Calculated properties

Calculations on the (001) face of YNbO4 (space group P2/c) (7.9 Å thick) with r²SCAN yield a VBM depth below vacuum of 7.49 eV.
Calculations on the (11-20) surface of GaIn3As4 (space group R3m) (10.8 Å film) with HSE06+D3(BJ)-ATM yield a VBM depth below vacuum of 5.27 eV.